We ran r2SCAN+rVV10 on a top Hf atom (originally bonded to 4 O and 3 Cl) carrying 2 I (the surface has 2 Cl fewer) on chlorinated m-HfO2(-111) with 9.2 Cl/nm² (1.31 nm^2 surface supercell) (remark: includes the strain of a crowded layer) and found that its QTAIM charge of the Hf atom is 2.32 e, its total Bader charge on the ligands is -0.96 e, its Δz of the Hf atom (positive outward) is 2.64 Å, its shortest Hf-surface bond distance, d_min is 2.07 Å and its number of bonds still linking the Hf atom to the surface is 4.